First-principles data

Crystal	Space group	experiment	Functional	Formation energy [eV atom⁻¹]
CsTe3I	C2/m, No. 12	-	r2SCAN	-0.6
Al2SiO5	Pbam	Al2SiO5 (sillimanite, Pnma): formation enthalpy -2586.1 kJ/mol (298.15 K)	r2SCAN	-3.1
In2YN3	R3m, No. 160	-	r2SCAN	-0.7
NiCu4P2	Cmcm	-	r2SCAN+rVV10	-0.1
Ca4HfAs4	P21/c	-	r2SCAN	-1.3
AgZrO3	P21	-	r2SCAN	-2.3
BiY3O6	Pca21, No. 29	-	r2SCAN+rVV10	-3.2
CrTeI	P3m1	-	r2SCAN+rVV10	-0.5
Nb4CrSe8	P63/mmc, No. 194	-	r2SCAN+rVV10	-1.1
Al2MgSbAsSe4	P3m1, No. 156	-	vdW-DF3-opt2	-0.7
Ti2SiS5	P-1, No. 2	-	r2SCAN+rVV10	-1.2
AgNi3As3	P21/m, No. 11	-	r2SCAN+rVV10	-0.2